Simulation summary

HZO (space group Pmmn) (+1.6% uniaxial strain along [100]) was studied in DFT (PBEsol) (remark: doubtful), where its hole effective mass (harmonic mean over directions) equals 1.166 m₀.
Within DFT (PBEsol), Pt4Ni2Ge3 (space group Amm2) (+1% uniaxial strain along [001]) (remark: doubtful) is found to have a longest Ge bond length in the first coordination shell of 2.688 angstrom.
A two-dimensional crystal of W2S3Se (+1% uniaxial strain along a shortest lattice vector) was studied in PBE0@PBE (remark: doubtful), where its conduction band minimum below the vacuum level equals 2.89 eV.
A two-dimensional crystal of CaH2O2 was studied in PBEsol+U, where its hole effective mass (harmonic mean over directions) equals 1.252 m₀.
HfNbSn2Se8 (space group Cm) was studied in DFT (LDA), where its electronic DOS in a window of about ±0.4 eV centered on the Fermi energy equals 0.346 states/eV per atom.
lithium tetrabromopalladate(II) (space group P4/mmm) was studied in HSE06@PBE, where its computed smallest direct gap equals 1.978 eV.
Within GW (G0W0 from PBE), rhombohedral potassium niobate is found to have a computed VBM–CBM gap of 3.83 eV.
CdMnTe2 (space group Cm) (+1.5% biaxial strain in the (001) plane, other dimensions held) was studied in DFT (PBEsol), where its nearest-neighbor distance averaged over all atoms equals 2.729 angstrom, its minimum distance from Cd to its nearest neighbors equals 2.815 angstrom and its longest Cd bond length in the first coordination shell equals 2.835 angstrom.